Calculated properties

We ran the Bethe-Salpeter equation (on r²SCAN's bands) on (NO2F)2(ClF) in Pm and found that its S_1 exciton binding energy (BSE) is 5.738 eV, its E(first bright exciton) − E(S_1) is 3286 meV, its total oscillator strength per unit volume of the lowest-energy bright exciton is 0.13 per nm³, its f_osc (first bright exciton, optimal polarization) is 0.4 per nm³ and its exciton singlet–triplet splitting is 1199.5 meV. We ran r2SCAN meta-GGA on Ba2Pt3O8 in R-3m and found that its lattice thermal conductivity anisotropy κ_max/κ_min at 300 K (r2SCAN) is 1.6, its κ_lat along the lowest-conductivity axis (T = 300 K, r²SCAN) is 8.56 W/m·K, its r2SCAN average phonon linewidth-to-frequency ratio at 300 K is 1.0 %, its largest principal value of the r2SCAN BTE lattice thermal conductivity tensor at 300 K is 13.98 W/m·K, its Λ_50 at 300 K (phonon BTE, r2SCAN) is 58.8 nm and its mean κ_lat at 300 K with no phonon–isotope scattering (r2SCAN phonon BTE) is 12.23 W/m·K. When NbSe2Cl2 in C2/m is calculated with HSE06 hybrid DFT, the computed minimum direct band gap is 1.59 eV. We ran r²SCAN+rVV10 on palladium hydride in P63/mmc and found that its net spin moment is 0.00 μ_B/atom. When SrPdSb in P63/mmc is calculated with r²SCAN+rVV10, the atomic volume is 27.0 Å³/atom. When YRuGeSb in Immm is calculated with r2SCAN meta-GGA, the atomic volume is 20.9 Å³/atom. When sodium hexafluorophosphate in Fm-3m is calculated with HSE06 hybrid DFT, the computed minimum direct band gap is 9.80 eV. We ran r²SCAN+rVV10 on spinel Y2MgSe4 and found that its dn_avg/dP is 9.06 10⁻³ per GPa, its highest photoelastic stress coefficient is 6.56 per TPa, its maximum acousto-optic figure of merit M_2 for longitudinal waves is 4.33 10⁻¹⁵ s³/kg and its max. Brillouin FOM (n⁷p²/ρv) is 197 10⁻⁹ m² s/kg. We ran r2SCAN meta-GGA on CaGaAlS4 in I-4 and found that its atomic volume is 23.1 Å³/atom. When Hf2GeP in P63/mmc is calculated with r2SCAN meta-GGA, the formation energy per atom is -1.04 eV per atom. When HgTe2O5 in P21 is calculated with r2SCAN meta-GGA, the formation energy per atom is -0.84 eV per atom. When La2NI2Cl in Ibam is calculated with DD-r²SCANH with spin-orbit coupling, the lowest direct band-to-band transition energy minus band gap in DD-r2SCANH is 0.00 eV. We ran r2SCAN meta-GGA on BiSb2Te in P-3m1 and found that its hyperbolic window width ΔE is 0.00 eV, its CIELAB chroma is 5, its lightness L* is 87, its a* value is 5, its b* is -1 and its lowest plasma energy E_p over electric-field directions is 1.81 eV. We ran HSE06 hybrid DFT on thorium nitride iodide in P4/nmm and found that its net spin moment is 0.00 μ_B/atom. When Nb2CN in R-3m is calculated with r²SCAN+rVV10, the computed E_gap is 0.00 eV. We ran phonons alone in PBEsol, at 300 K on V2Mo2Os in R-3m and found that its electron λ_mfp(300 K) is 8.5 nm.